Compound & Symmetry & Case & Theory & Remark & Result \\
\hline
an As dangling bond (backed by three Ga) near the interface of HfO2 on GaAs(110) & - & 1.3 Å into the GaAs from interface 1, the upper (110) face of GaAs against HfO2, total charge 0, reaction: As• + H2O → As-OH + H & r2SCAN & one path at one site in one model; the released atom ends up bonded, not free; only H's modes are counted, with one too many at the saddle; not checked against measurements & ZPE(TS) − ZPE(initial state), H isotope -0.102 eV; ΔZPE of the forward barrier for D -0.072 eV; ΔZPE‡_rev (H) 0.004 eV; ΔZPE of the reverse barrier with deuterium 0.003 eV; zero-point energy correction to the reaction energy, with hydrogen -0.106 eV; ΔZPE of reaction for D -0.075 eV \\
SiH3CH3* dissociation to CH3* and SiH3* on the Si-terminated CoSi2(111) surface at a precoverage of 5.4 Co nm⁻² & - & lateral cell area: 1.12 nm² & r2SCAN+rVV10//rev-vdW-DF2 & not checked against measurements; may include the slab's own magnetism; an adsorbed state may be short-lived; it may split as it lands; the program warned about an electronic state & reaction energy E_rxn, non-interacting separate adsorbates -0.73 eV \\
Hf(NMe2)4 adsorbed on GaN(0001), with three Cl for every four top Ga atoms & - & non-dissociative adsorption, θ = 0.95 nm⁻² & RPBE-D3//r2SCAN+rVV10 & not checked against measurements; the gap nearly closes, so it's sensitive to the cell and method; the slab has an unscreened polarization field & adsorption energy E_ads (negative = exothermic) -0.80 eV \\
a shorted capacitor of polar (Pca21) Hf0.5Zr0.5O2 (001) between N-ended TiN(111) electrodes & - & 8 cation planes thick, ordered alloy, rock-salt TiN strained to fit the film, abrupt single-domain model, polarization counted from cubic fluorite, with 1/2 O added for each outermost cation at its top interface, polarized away from the top interface, at the interface that the polarization points away from & r2SCAN+rVV10 & not checked against measurements; an electrode reconstructed & areal density of contacts between oxygen in the film and titanium in the electrode 17.7 per nm²; minimum distance between O in the film and Ti in the electrode 1.78 Å; average O(film)–Ti(electrode) bond length 2.04 Å; areal density of contacts between zirconium in the film and titanium in the electrode 10.1 per nm²; minimum distance between Zr in the film and Ti in the electrode 3.27 Å; average Zr(film)–Ti(electrode) bond length 3.54 Å \\
beta-Si3N4 & P63/m & Se on N's site, charge -2, spin 1/2, on the N site with 3 Si at a mean 1.74 Å, about C1 symmetry, nucleus: N with 3 Si at 1.71 to 1.79 Å, 1.79 Å from the atom with the most spin & PBEsol on HSE06 geometries & this charge is never the stable one & isotropic ¹⁴N hfcc 37.5 MHz; dipolar hyperfine coupling T of ¹⁴N (A∥ = A_iso + 2T) 2.73 MHz; CQ(¹⁴N) -2.22 MHz; Voronoi spin population of the atom 0.068 electrons \\
OH/H-terminated Ge(100)-(2×1), one of each per dimer, with all OH groups on the same side of the dimer row & - & reaction O-H* + MgCp2 → O-Mg(C5H5)* + CpH (first ligand exchange), lateral cell area of 1.28 nm² & r2SCAN+rVV10 & - & interatomic distance of the newly created Mg-O bond in the reaction product 1.87 Å \\
amorphous InGaZnO_x (In/Ga/Zn molar ratio 3/2/1) & - & O atom (bonded to 4 In; 3.01 Å from the defect) at interstitial H (charge +1; as a hydroxyl; nearest metals In at 2.3 Å, In at 2.5 Å, In at 2.6 Å, Zn at 2.7 Å and In at 2.8 Å) & HSE06 on r2SCAN geometries & such values missed their lab check; a learned potential made the glass & C_Q(¹⁷O) -1.59 MHz \\
one N atom replacing one O atom in amorphous Ga-Zn oxide (Ga:Zn atomic ratio 1:2) & - & mean of the values at the individual sites & DD-PBE0 & a learned potential made the glass; not checked against measurements, and a related check on crystals missed; a single hole may be bound too weakly & E_CBM - E(+1/0) 1.92 eV; E_CBM - E(0/−1) 1.62 eV; E(+1/0) - E_VBM 2.06 eV; E(0/−1) - E_VBM 2.37 eV \\
Cl on O's site in amorphous Ga-Zn oxide (Ga:Zn = 1:1) & - & - & HSE06 (relaxed in HSE06) & a learned potential made the glass; not checked against measurements & standard deviation over sites of the Fermi level, counted upwards from the conduction band minimum, at which the ion takes two electrons and parts into a neutral O vacancy and a distant ion (charge +1) 0.38 eV \\
amorphous In-Ga mixed oxide with a molar In-to-Ga ratio of 2:1 & - & In atom (bonded to 5 O; 3.12 Å from the defect) at an O vacancy holding two H (charge 0; as two H on metals; the missing O was bonded to 4 In; nearest metals In at 2.2 Å, In at 2.2 Å, In at 2.3 Å, In at 2.4 Å and Ga at 3.7 Å) & r2SCAN & such values missed their lab check, which had only other elements; a learned potential made the glass; the sign means little, as η is near 1 & ¹¹⁵In quadrupolar coupling constant C_Q -175 MHz; quadrupole asymmetry parameter η 0.94 \\
quartz-type germanium dioxide & - & platinum interstitial (Pt(i)), most stable configuration on the diffusion path & r2SCAN & a rival form or path lies close; not checked against measurements & lowest principal elastic dipole moment at charge +2 and EF = Ev (positive sign: defect expands the lattice) -1.7 eV; second-largest principal value of the elastic dipole tensor Pij at q = +2 with the Fermi level at the valence band edge (positive sign for expansion) 2.2 eV; most positive principal value of the elastic dipole tensor for charge state +2, Fermi level pinned at the VBM (positive for an expansive defect) 5.7 eV \\
the reaction IrCl(CO)3* + Al* → Ir(CO)3* + AlCl* on Ir(111) precovered with 11.6 Al per nm² & - & 1.03 nm² cell & rev-vdW-DF2 & this method missed its lab check on clean surfaces' barriers; the surface itself rearranges; an adsorbed state may be short-lived; it may split as it lands; the layer rearranges into a higher form than its reference, and a lower one may exist; the barrier may be too high, as the path starts above the reactants' lowest state; the search may have missed a lower arrangement of the layer; the path may rise further; only an estimate, as no saddle converged & ETS − EIS, with the reactants adsorbed separately as the initial state 1.51 eV \\
bare (111)-oriented rhodium surface & - & surface Rh atom (bonded to 9 Rh, and to Ti of the adsorbate; level with the adsorbate-free surface's top heavy atom) beside intact adsorbed Ti(OMe)4, coverage 1.01 × 10¹⁴ cm⁻² & PBEsol ΔSCF on r2SCAN+rVV10 geometries & its lab check passed, but had no case like this & Rh 3d5/2 core-level binding energy relative to EF (calibrated against one experimental peak) 306.93 eV; Rh 3d5/2 binding energy shift relative to the substrate peak -0.29 eV \\
N-decorated O vacancy near the interface of amorphous Al2O3 on amorphous InGaZnO4 & - & 0.2 Å deep in a-InGaZnO4, measured from interface 1 & TASK & one site in one model; shallow levels aren't counted; the defect moves or rebonds away from this site; includes a wider rearrangement of the stack; a more oxidized form may be more stable; its depth differs with its charge & lowest-formation-energy charge state with the Fermi level at the valence band edge of amorphous InGaZnO4 5 e \\
GaF3(01-12) at its fivefold site & - & ligand transfer F* + SiCl4 → Cl* + SiFCl3, which hands Cl to a top Ga atom (originally bonded to 5 F; already with 2 Cl in place of as many F), A = 2.01 nm² per surface cell & HSE06-D3(BJ)//r2SCAN+rVV10 & not checked against measurements & pre-reaction adsorption energy, negative for a bound state -0.65 eV \\
a-Al2SiO5 & - & reaction Si-O + HCl → Si-Cl + H-O of one molecule with one Si-O bond, in the final state of the reaction at Si in 4-fold O coordination, cleaving a typical 1.63 Å bond to O that linked 2 Si at an angle of 137° & r2SCAN+rVV10 & a learned potential made the glass; other bonds change too & distance between the attacked Si and the leaving O 2.63 Å; internuclear distance r between the attacked silicon and the chlorine of the attacking molecule 2.06 Å; Cl–H distance (Cl from the molecule, H the transferred atom) 2.84 Å; r(leaving O···transferred H) 0.97 Å \\
a-InGaZnO (In:Ga:Zn = 5:1:6) with one O atom replaced by F & - & Fermi level at the conduction band edge, reference states ½F2 and ½O2, oxygen site with original nearest neighbors Ga (1.84 Å) and In (2.06, 2.16 Å) & r2SCAN & a learned potential made the glass; not checked against measurements; one site in one model; includes a lasting rearrangement of the glass & defect formation energy E^f[X^q] for q = +1 -1.38 eV \\
aqueous cleavage of the Si-H bond of SiH(NH2)2-H (a cluster model of hydrogen-rich nitride or polysilazane) by HF & - & 3 added explicit waters, c(etchant) = 1 mol/L, along the associative path & r2SCAN-D4/SMD//B3LYP-D4 & this method missed its lab check & ΔGRC relative to isolated reactants (T = 25 °C) 3.6 kJ mol⁻¹; free energy of the Si–F bond-forming transition state TS1 relative to the isolated reactants at 25 °C 14.3 kJ mol⁻¹; Gibbs free energy of the first intermediate (adduct) relative to the separated reactants at 25 °C -50.4 kJ mol⁻¹; G_rel of TS2 (Si–O forming, 2 × H transfer, 25 °C, zero at isolated reactants) 9.6 kJ mol⁻¹; relative free energy at 25 °C of the adduct formed as the second intermediate, with the sum of the isolated reactants set to zero -73.5 kJ mol⁻¹; G(TS3) − G(separated reactants), Si–H breaks, H transfers, 25 °C 3.8 kJ mol⁻¹ \\
ordered Mg0.75Cd0.25Te & P-43m & oxygen interstitial (O(i)), atomically ordered alloy & DD-RSH-CAM & a lower state may be missing; this method missed its lab check on levels & ZPL energy for electron capture by the +1 charge state 2.93 eV; lattice relaxation energy for electron capture by the +1 charge state 0.50 eV; ⟨ħω⟩ (e⁻ capture, initial q = +1) 41 meV; classical nonradiative multiphonon (NMP) barrier for electron capture in charge state +1 2.95 eV; luminescence peak if a centre of charge +1 captures an electron radiatively 2.43 eV; 300 K emission peak width (FWHM) for capture of a CBM electron by the +1 charge state 0.42 eV \\
SiH3Cl/NiSi(111) (Ni/Si termination, Cp precoverage 1.9 nm⁻²) & - & lateral cell area: 1.54 nm² & rev-vdW-DF2 & an adsorbed state may be short-lived & q_ads (Bader) -0.21 e; ΔΦ (after minus before adsorption) 0.38 eV \\
the aqueous cleavage of the Si-O bond of Si(OSiH3)(OH)F-OSiH3 (a cluster model of SiO2) by H2PO4⁻ & - & 3 further explicit waters, etchant at 1 mol/L, an alternative to the lowest path found, associative path & ωB97M-V/C-PCM//B3LYP-D4 & this method missed its lab check & Gibbs free energy barrier at 25 °C (largest rise from the reactants or any preceding minimum) 56.3 kJ mol⁻¹ \\
O vacancy with added NH near the interface of nitrided SiO2 on the polar faces of 4H-SiC & - & nitrided SiO2/4H-SiC(0001) Si-face interface 1, 0.9 Å into the amorphous SiO2 & HSE06 & one site in one model; the passivant doesn't stay bonded at the defect & net magnetic moment (spin only) in charge state -1 1 Bohr magnetons; Hirshfeld spin on the main spin-bearing atom, Si, q = -1 0.51 Bohr magnetons \\
rutile tin dioxide & - & nitrogen-antimony pair (N(O)–Sb(Sn)), energetically preferred configuration in each charge state & r2SCAN & not checked against measurements & defect relaxation volume for q = 0 -0.3 Å³; slope of the defect formation energy versus biaxial strain in the (001) plane (tensile positive) for charge state 0 1 meV/%; strain derivative of the defect formation energy under uniaxial tension along [100], charge state 0 0 meV/% \\
individual Ir adatom on Al(111) at +1.5% (tensile) in-plane biaxial strain & - & - & r2SCAN+rVV10 & not checked against measurements; the adatom is metastable, as it's lower once it enters or rearranges the surface; it's partly embedded in the top layer & adatom migration barrier for hopping in the most favorable direction 0.299 eV; adatom–surface atom exchange barrier, Eex 0.019 eV \\